* K4PtNiH4 in P4/mmm, (110) surface, 8.5 Å film: HSEsol electron affinity χ 1.94 eV
* Sr2CN2Cl2 in C2/m, monoclinic, (100) facet, 14.3 Å thick film: GGA-PBEsol electron affinity χ 1.16 eV
* GaBi, (110) surface slab, approximately 9 Å thick, with Sb on the outermost Bi sites: DFT-LDA electron affinity χ 4.38 eV
* Sc4InN5 in Immm, (010) surface, 4.6 Å film: rVV10 electron affinity χ 3.02 eV
* O3-type NaCrS2, (11-20) facet, 7.1 Å thick film: r²SCAN+rVV10 electron affinity χ 4.02 eV
* ZrGeO4 in I-4m2, (100) surface, 3.8 Å film: HSE electron affinity χ 3.95 eV
* In3P2As in Imm2, orthorhombic, (100) facet, 4.2 Å thick film: PBE0 electron affinity χ 2.99 eV
* ordered In0.5Ga0.5Te, two-dimensional crystal: PBEsol+D3 (remark: doubtful) electron affinity χ 4.10 eV
* ε-MoO3, two-dimensional crystal, thickness of 2 layers: PBE0@PBE electron affinity χ 5.99 eV [measured: MoO3 (Pnma): electron affinity = 6.4 eV]
* Sc5InN6 in C2/m, monoclinic, (100) facet, 9.5 Å thick film: GGA-PBE electron affinity χ 2.55 eV
* Ge in I4/mmm, (101) surface, 10.3 Å film, hydrogen-capped: AM05 electron affinity χ 3.48 eV
* ordered Ge0.75Si0.25 in P3m1, trigonal, (11-20) facet, 4.0 Å slab, dangling bonds saturated with H: optB88-vdW electron affinity χ 3.04 eV
* cubic SrF2, (111) facet, 10.2 Å thick film: PW91 electron affinity χ 1.47 eV
* Bi2Se3 in Pnma, orthorhombic, (100) facet, 17.5 Å thick film: PBEsol+D3 electron affinity χ 4.36 eV
* ordered Cd0.5Zn0.5Te in R3m, rhombohedral, (11-20) facet, 9.0 Å thick film: GGA-PBE electron affinity χ 3.75 eV
* LiSbO2 in P4mm, tetragonal, two-dimensional crystal, thickness of 2 layers: r²SCAN+rVV10 (remark: doubtful) electron affinity χ 2.92 eV
* CsCl-type KCl, (110) facet, 8.1 Å thick film: PBE+D4 electron affinity χ 1.27 eV [measured: KCl (Fm-3m): electron affinity = 0.4 eV]
* Sb2Se3 in Pnma, sheet, 2 layers: r²SCAN+rVV10 electron affinity χ 4.22 eV [measured: Sb2Se3 (Pnma): electron affinity = 4.15 eV]
* BiSbSe3 in Pnma, (100) surface, 17.4 Å film: r²SCAN electron affinity χ 4.35 eV
* Nb2O5 in Pmmn, orthorhombic, (010) facet, 12.9 Å thick film: r²SCAN+rVV10 electron affinity χ 4.36 eV [measured: Nb2O5 (phase not stated): electron affinity = 4.25 eV]
* r-BN, two-dimensional crystal, thickness of 2 layers: HSE (remark: doubtful) electron affinity χ 0.97 eV [measured: BN (cubic, F-43m): electron affinity = -0.3 eV]
* ordered Sc0.6Al0.4N in Immm, orthorhombic, (010) facet, 4.4 Å thick film: GGA-PBE electron affinity χ 2.53 eV
* huebnerite MnWO4, (001) facet, 7.5 Å thick film: r²SCAN electron affinity χ 4.27 eV
* ordered MoTe1.5S0.5 in Cm, monoclinic, two-dimensional crystal, thickness of 2 layers: rev-vdW-DF2 (remark: doubtful) electron affinity χ 3.87 eV